Computed values

formula & space group & case & theory & result \\
\hline
In2GaSb2P & Cm & - & PET-MAD-S 1.6 (machine-learned potential) & Voigt–Reuss–Hill shear modulus 27.29 GPa; VRH-averaged elastic modulus E 69.42 GPa; Hill-averaged Poisson ratio 0.272; empirical-model Hv 4.121 GPa; longitudinal acoustic velocity (polycrystalline average) 4.024 km s⁻¹; transverse elastic wave velocity in the polycrystal 2.252 km s⁻¹ \\
molybdenum disulfide (MoS$_2$) & - & sheet & DFT-LDA & hole effective mass (harmonic mean over directions) 0.569 m_e; mean in-plane stiffness (2D Young's modulus) 138.2 N/m \\